[RPBE-D3//r2SCAN+rVV10] NO adsorbed on amorphous SiO2 with 4.1 Si-CH3 per nm², coverage 0.69 per nm², intact (remark: not checked against measurements; one small patch, and a learned potential made the glass; at best metastable, as a reacted form is lower in r2SCAN+rVV10): adsorption energy (negative if bound) = -0.16 eV